Calculated properties

bulk diffusion of C in Cu | DFT-r2SCAN (remark: this method missed its lab check) | energy of the substitutional C above the most stable state of C there 1.00 eV | energy of the interstitial C above the most stable state of C there 0.00 eV